Calculated properties

TiAuIn [#216] | GW (G₀W₀@r²SCAN) | computed direct band gap: 0.95 eV | computed direct band gap with SOC: 0.85 eV
BaAgSb [P63/mmc] | GW (G₀W₀@HSE06) | computed direct band gap: 1.31 eV | computed E_g^SOC: 0.60 eV | computed direct band gap with SOC: 1.17 eV